gaseous SiMe2F, name: fluorodimethylsilicon / ωB97M-V without VV10//ωB97X-D3(BJ) / dipole moment 1.87 D
α-Al2O3 (space group R-3c), interstitial Ga, in the lowest form on its migration path / PBEsol (remark: a rival form or path lies close; not checked against measurements) / relaxation volume (charge +1, Fermi level at the valence band top) 22.5 Å³ / relaxation volume (charge +1, Fermi level at the conduction band bottom) 30.7 Å³
TiF4* + AlCl3* ⟶ AlCl3F* + TiF3* step at the Al-terminated γ-TiAl (110) slab / r²SCAN+rVV10//rev-vdW-DF2 (remark: the same calculation in rev-vdW-DF2 missed its lab check; the slab's lower magnetic state isn't used) / activation barrier from the separately adsorbed reactants 0.92 eV
Cu (copper) (space group Fm-3m), randomly distributed P_Cu substitutional defects, 2.9 defects per 100 lattice sites / r²SCAN on PBEsol geometries / density of states at the Fermi level 0.28 states/(eV atom)
wurtzite GaN with Ca on 16.7% of the cation sites and Nb on 8.33% of the cation sites, stress-free, one quasi-random Ga36Ca8Nb4N48 cell, single domain / PBEsol (remark: not checked against measurements) / piezoelectric constant e33 1.07 C/m² / piezoelectric constant e31 -0.42 C/m² / piezoelectric constant e15 -0.30 C/m² / piezoelectric constant e31,f of a clamped film -0.88 C/m²
InTe (indium monotelluride) (space group Fm-3m) / RPBE + Boltzmann transport with electron-phonon scattering (remark: the same calculation in r2SCAN missed its lab check; without dispersion, so weakly bound layers or chains may lie too far apart; the phonons aren't converged) / phonon-limited resistivity at 295 K 38.1 μΩ cm / electron mean free path at 295 K, as ρλ over the phonon-limited resistivity 3.31 nm
amorphous In-Ga-Zn oxide (In:Ga:Zn = 1:1:2), Zn atom (neighbours O at 1.94, 1.96, 2.01 and 2.17 Å; H at 1.83 Å; nearest metal Zn at 2.67 Å; 1.83 Å from the defect) at interstitial H (charge 0; as H on metal; nearest metals Zn at 1.8 Å, Zn at 1.8 Å, Ga at 2.5 Å, Zn at 2.9 Å and Zn at 3.0 Å) / r2SCAN (remark: a learned potential made the glass; the structure isn't a minimum in HSE06; the isotropic part lacks core polarization; this form is never the stable one in HSE06) / isotropic ⁶⁷Zn hyperfine coupling -53.4 MHz / principal ⁶⁷Zn hyperfine value (smallest in size) -40.3 MHz / principal ⁶⁷Zn hyperfine value (middle in size) -53.4 MHz / principal ⁶⁷Zn hyperfine value (largest in size) -66.4 MHz
monoclinic HfO2 (space group P21/c), F on O's site next to a vacancy of O, on the O site with 4 Hf neighbours at a mean 2.20 Å and the O site with 3 Hf neighbours at a mean 2.08 Å, net spin 1 μB at charge 0 and 0 μB at charge -1 / r2SCAN (remark: the host also self-traps holes; such energies were too low in their lab check) / vertical emission energy if radiative (hole capture at charge -1) 3.93 eV
Gd-doped wurtzite AlN with Gd on 33.3% of cation sites, (0001)-oriented film at +3% epitaxial strain, biaxial, one Al32Gd16N48 special quasirandom structure, uniform switching through the hexagonal layered (h-BN-type) phase / PBEsol / spontaneous polarization (half the charge switched along c) 90.4 μC/cm²
cleavage of the RuCl3–NH2 bond in gas-phase RuCl3(NH2) / CCSD(T)//ωB97X-D3(BJ) (remark: not checked against measurements; some of this molecule's thresholds have a large triples correction) / bond dissociation energy at 0 K 2.54 eV
Mo-on-Nb substitutional defect at the 180° ferroelectric domain wall parallel to (11-20) in R3c LiNbO3, Y domain wall, defect in charge state +1 at fractional (0.5, 0.5, 0.5) of the non-polar rhombohedral parent cell, 82 Å² of wall area per defect / LDA on r²SCAN+rVV10 geometries (remark: not checked against measurements) / barrier for the same area of wall without the defect 0.141 eV
a polycrystalline fluorite NiSi2 interconnect line with no liner, trench twice as deep as wide, 295 K, diffuse walls, grains as long as the conductor is wide / r²SCAN + a Boltzmann-Landauer line model (remark: not checked against measurements; some of the line model's inputs missed their lab checks; the comparison may favor copper; the grain boundaries' resistance may not be converged) / ratio of its resistance to that of a Cu line with a 1 nm liner (10 nm wide trench) 4.87 / ratio of its resistance to that of a Cu line with a 1 nm liner (20 nm wide trench) 6.06 / ratio of its resistance to that of a Cu line with a 1 nm liner (50 nm wide trench) 6.77
the gas-phase dissociation InF3(SMe2) → InF2(SMe2) + F / B2GP-PLYP-D3(BJ)//ωB97X-D3(BJ) (remark: not checked against measurements) / bond dissociation energy at 0 K 4.68 eV
elementary step Mo(PF2)(PF3)3* + * → Mo(PF2)(PF3)2* + PF3* on Mo(110) / harmonic transition-state theory on optB88-vdW//rev-vdW-DF2 (remark: the same calculation in rev-vdW-DF2 missed its lab check on barriers; no saddle, as the path falls straight to the products) / log10 of the forward rate constant in s⁻¹ (200 °C) 11.1 / log10 of the forward rate constant in s⁻¹ (300 °C) 11.5 / log10 of the forward rate constant in s⁻¹ (400 °C) 11.8 / log10 of the backward rate constant in s⁻¹ (300 °C, per site at unit coverages) 8.4
bare WC(0001), ending in W, reaction Hf(NMe2)4 → C8H23HfN4* + H* (by C-H scission; Hf(NMe2)4 = tetrakis(dimethylamido)hafnium), 0.88 nm² cell, gas at 10 Pa / transition-state theory on r²SCAN+rVV10 (remark: this method missed its lab check on sticking probabilities; crowded by its periodic images) / Arrhenius activation energy of the reaction from the adsorbed state (250 °C) 0.52 eV / log10 of the prefactor of the reaction from the adsorbed state in s⁻¹ (250 °C) 13.4 / log10 of the rate constant of the reaction from the adsorbed state in s⁻¹ (250 °C) 8.4 / log10 of the reverse rate constant in s⁻¹ (250 °C) -6.7 / log10 of the reaction probability per collision (250 °C) 0.0
CHI + H⁻ channel of DEA to gaseous CH2I / PBE0-D3(BJ)//ωB97X-D3(BJ) (remark: not checked against measurements; a ground state's spin is unsure) / thermochemical threshold energy at 0 K 3.97 eV